Simulation summary

r2SCAN+rVV10 gives monoclinic C16H8Cl2CuN2O4 (space group P21) an energy of formation of -0.19 eV/atom.
r2SCAN gives tetragonal Sc5AgIn4 (space group P4/mmm) an energy of formation of -0.49 eV/atom.
r2SCAN+rVV10 gives rhombohedral TlCr2Te4 (space group R-3m) an energy of formation of -0.40 eV/atom.
r2SCAN+rVV10 predicts that Cs3Pa3US8 (space group R-3m) has an energy of formation of -1.77 eV/atom.
r2SCAN+rVV10 gives trigonal PbCd2Cl6 (space group P-31m) an energy of formation of -1.42 eV/atom.
r2SCAN gives trigonal ScPd2In2 (space group P-3m1) an energy of formation of -0.74 eV/atom.
r2SCAN predicts that MgPdPtGa (space group F-43m) has an energy of formation of -0.76 eV/atom.
r2SCAN gives orthorhombic SrIrB (space group Cmce) an energy of formation of -0.59 eV/atom.
r2SCAN+rVV10 predicts that triclinic C19H14FN3O3 (space group P-1) has an energy of formation of -0.08 eV/atom.
r2SCAN predicts that monoclinic Sc2NiGe (space group P21/m) has an energy of formation of -0.74 eV/atom.
r2SCAN gives orthorhombic CaY2F8 (space group Fmm2) an energy of formation of -4.37 eV/atom.
r2SCAN+rVV10 predicts that Sr8Bi3AsI4 (space group R-3m) has an energy of formation of -1.52 eV/atom.
r2SCAN predicts that rhombohedral AgPdSe2 (space group R3m) has an energy of formation of -0.18 eV/atom.
r2SCAN+rVV10 predicts that monoclinic Tl2CaTa2O7 (space group C2/m) has an energy of formation of -2.66 eV/atom.
r2SCAN predicts that Ca2Ir2Al (space group Immm) has an energy of formation of -0.68 eV/atom.
r2SCAN predicts that cubic Zn7Ga (space group Fm-3m) has an energy of formation of 0.05 eV/atom.
r2SCAN+U predicts that monoclinic VPO4·2H2O (space group P21/c) has an energy of formation of -1.85 eV/atom.
r2SCAN+rVV10 gives AtI (space group Cmcm) an energy of formation of -0.06 eV/atom.
r2SCAN+rVV10 predicts that Ba2AlNpTe5 (space group Cmc21) has an energy of formation of -1.50 eV/atom.
r2SCAN+rVV10 predicts that hexagonal U3HfSb5 (space group P63/mcm) has an energy of formation of -0.69 eV/atom.
r2SCAN predicts that cubic La12Co6Pd (space group Im-3) has an energy of formation of -0.04 eV/atom.
r2SCAN predicts that Mg2Rh3As (space group R-3m) has an energy of formation of -0.53 eV/atom.
r2SCAN gives Hf2ZrNbN4 (space group P2/m) an energy of formation of -1.73 eV/atom.
r2SCAN predicts that orthorhombic La(OH)2Cl (space group Pnma) has an energy of formation of -2.32 eV/atom.